Calculated properties

- Ca4CuIn (C2/c): DFT-r2SCAN Cu 3d orbital occupancy per atom 9.9, normalized first moment of the occupied Cu 3d projected density of states about EF -2.92 eV, In 5s orbital occupancy per atom 1.7, normalized first moment of the occupied In 5s projected density of states about EF -5.21 eV, In 5p orbital occupancy per atom 3.7, normalized first moment of the occupied In 5p projected density of states about EF -1.17 eV
- AlNb5P2 (#140): DFT-r2SCAN elastic stiffness C11 336 GPa, elastic stiffness C12 123 GPa, elastic stiffness C13 111 GPa, elastic stiffness C33 352 GPa, elastic stiffness C44 120 GPa, elastic stiffness C66 111 GPa